BaMnCoP₂(100) (I-4m2), 7.6 Å film
functional: optB88-vdW
remark: doubtful: it includes the strain energy of another functional's geometry
specific surface energy: 1.49 J m⁻²

Rh₇Co₂ (P-31m)
functional: PBEsol
remark: not the ground state
compression modulus: 268 GPa

Ca₂ZrSnS₆(010) (P2₁/c), 10.5 Å film
functional: r2SCAN
IP: 6.31 eV

Pb₂Sn₂S₃Se(10-10) (R-3m), 3.6 Å film
functional: HISS
calculated band gap E_g: 0.88 eV

RbLiPdF₆ (P312), point defect V(F)×, 27-atom cell, from the pure elements
functional: HSE06
defect formation enthalpy ΔH_f: 2.31 eV

Y₃NiSn₅ (P-62m)
functional: MACE-MPA-0 (machine-learned potential)
remark: doubtful: the cell is unstable against strain in DFT
compression modulus: 63 GPa

YInI₆ (C2), 2D form, 3 layers
functional: HSE06+D3
mean NN distance: 2.940 Å
vertical height h between the lowest and highest atoms: 17.53 Å
average interlayer spacing: 7.041 Å

Pt₄ZnAl₃ (I4/mmm)
functional: r2SCAN+SOC
remark: doubtful: it includes the strain energy of another functional's geometry
heat of formation: -0.88 eV/atom

Pd2InAl (P4/mmm), (110) surface, 4.3 Å film
functional: PBEsol
remark: doubtful
electronic density of states near the Fermi level (within about 0.2 eV): 0.554 states/eV per atom

Ba2MgF6 (I4/mmm), (100) surface, 6.0 Å film
functional: HSE06
specific surface energy: 0.54 J m⁻²

RbTlS (C2/m), point defect Tl(S)×, 36-atom cell, from the pure elements
functional: vdW-DF-cx
remark: doubtful: it includes the strain energy of another functional's geometry
defect formation enthalpy ΔH_f: 3.61 eV

Ni8Ge3Si (Imm2), neutral Ni vacancy (site 2 of 5), 36-atom cell, from the pure elements
functional: r2SCAN
defect formation enthalpy ΔH_f: 0.32 eV

BaAl₂Ge₂(100) (I4/mmm), 4.3 Å film
functional: LDA
remark: doubtful
electronic density of states near the Fermi level (within about 0.2 eV): 0.708 states/eV per atom

anti-NiAs-type rhodium monoboride, point defect V(Rh)×, 32-atom cell
functional: PBEsol
electronic density of states near the Fermi level (within about 0.4 eV): 0.189 states/eV per atom

Hf₃ZrTi₂N₆ (P4/mmm)
functional: r2SCAN
a: 3.151 Å
unit cell dimension c: 13.39 Å

RhPCl₂ (P3m1), 2D form, 1 layer
functional: HSE06+D3
remark: doubtful
IP: 7.81 eV

MoAlSb, (100) film, about 9 Å thick, with In for the outermost Al
functional: PBEsol
electronic density of states near the Fermi level (within about 0.2 eV): 0.716 states/eV per atom

Ti₅In₂Sn(100) (I4/mmm), 4.1 Å film
functional: r2SCAN
electronic density of states near the Fermi level (within about 0.2 eV): 1.259 states/eV per atom

Pb₂CdSeTe₂(110) (C2/m), 8.3 Å film
functional: PBEsol
electron affinity (EA): 3.64 eV

SrPtNiGa₂ (Cmme)
functional: r2SCAN
a: 6.122 Å
lattice constant b: 6.126 Å
unit cell dimension c: 10.00 Å

SrMg₃Cu₈ (P3m1), point defect Cd(Mg) (next to 12 Cu and 4 Mg), 1 in 9
functional: mBEEF
remark: doubtful: it includes the strain energy of another functional's geometry
energy of substitution: 0.45 eV

Mg2TeCl2 (R-3m), Sb substituting for Te, 25% Sb
functional: vdW-DF3-opt1
calculated largest gap near E_F: 0.461 eV
calculated occupied-unoccupied gap: 0.000 eV

Hf₂Ni₃ (Cmce)
functional: PET-OMat-S (machine-learned potential)
cell volume per atom: 15.0 Å3/atom

InAl₃PAs₃ (R3m)
functional: HSE06
calculated band gap E_g: 2.09 eV